First-principles data

crystal & space group & system & method & ΔEf [eV] \\
\hline
monoclinic AsB2GaSb2 & Cm & Ga_B^0, relative to the pure elements, supercell of 30 atoms & PBEsol & -0.36 \\
hexagonal molybdenum mononitride & P6_3/mmc & O_i^0, supercell size: 32 atoms, chemical potential limit: N-rich & PBEsol & 3.23 \\